{"formula": "NbBa2As3", "sg": "Pnma, orthorhombic", "xc": "r2SCAN+rVV10", "theoretical density [g/cm³]": 5.26, "energy above the convex hull of competing phases [meV/atom]": 27, "cohesive energy E_c [eV/atom]": 4.52}
{"formula": "AgAl2Br8", "sg": "C2/m", "xc": "r2SCAN+rVV10", "highest magnetic moment on any atom [μB]": 0.30, "magnetization [T]": 0.00, "energy by which FM order is favored over the best competing order [meV per magnetic atom]": -1}
{"formula": "Zn2Na2O3", "sg": "P43212, tetragonal", "xc": "DFT-HSE06", "calculated electronic band gap [eV]": 2.9}
{"formula": "CuAc2O4", "sg": "I4/mmm, tetragonal", "xc": "DFT-r2SCAN", "theoretical density [g/cm³]": 8.75, "energy above the convex hull of competing phases [meV/atom]": 36, "cohesive energy E_c [eV/atom]": 5.98}
{"formula": "Zn5Na2S6", "sg": "P-4m2, tetragonal", "xc": "r2SCAN+rVV10", "formation energy per atom [eV/atom]": -1.0}
{"formula": "Hf3Re3N", "sg": "Fd-3m", "case": "(111) surface", "xc": "DFT-PBEsol", "surface energy per unit area [J m⁻²]": 2.7}
{"formula": "VSr3O4N", "sg": "P21/c, monoclinic", "xc": "DFT-HSE06", "calculated electronic band gap [eV]": 4.2}
{"formula": "SnLa2SrF4", "sg": "R-3m, rhombohedral", "xc": "DFT-r2SCAN", "net magnetization [μB/atom]": 0.0}
{"formula": "HgOS", "sg": "I-4, tetragonal", "xc": "r2SCAN+rVV10", "net magnetization [μB/atom]": 0.0}
{"formula": "ZrPbBa2O6", "sg": "R-3, rhombohedral", "xc": "DFT-r2SCAN", "formation energy per atom [eV/atom]": -2.8}
{"formula": "V4Ta2O9(0001)", "sg": "P-3c1, trigonal", "xc": "DFT-r2SCAN", "remark": "on (0001), next to V", "r2SCAN final-state (FS) energy of H2 split into neighbouring adsorbates [eV]": 0.36}
{"formula": "Zr3Ti2Si3", "sg": "Fmm2", "xc": "DFT-r2SCAN", "formation energy per atom [eV/atom]": -0.8}